Computed values

MgCd2BiClI2 in Pm | AM05 | mean atomic volume 39.6 Å3/atom
MoRhAg intermetallic in Imm2, #44 | DFT (PBEsol) | bulk modulus B 229 GPa
antiperovskite Y3TlC | DFT-LDA (remark: without LO-TO splitting) | maximum zone-center phonon frequency (no LO-TO splitting) 313 1/cm
Ni2CuSn in I4/mmm | r2SCAN meta-GGA (remark: doubtful: two programs disagree under PBEsol) | ρλ perpendicular to the c-axis 7.985 10⁻¹⁶ Ω m²
AgAlGeSe4 in I-4 | MACE-MPA-0 (machine-learned potential) | elastic constant C44 23.01 GPa | ν_VRH 0.284 | longitudinal sound speed in the polycrystalline material 3.288 km s⁻¹ | speed of sound (shear waves, polycrystal) 1.806 km s⁻¹ | elastic-constant Debye temperature TD 201.8 K
SbNO in I212121 | HSE06 hybrid DFT | calculated E_gap 2.55 eV
VMoSe3Te in P3m1, #156, in the unit cell of TaMoSe3Te | r²SCAN+D3(BJ) (remark: without LO-TO splitting) | maximum zone-center phonon frequency (no LO-TO splitting) 335 1/cm
Hf3Cu intermetallic in P4/mmm, #123, in the unit cell of Hf3Pd | HSE06 hybrid DFT | electronic density of states near the Fermi level (within about 0.2 eV) 0.677 states/eV per atom | average Fermi velocity 3.054 10⁵ m/s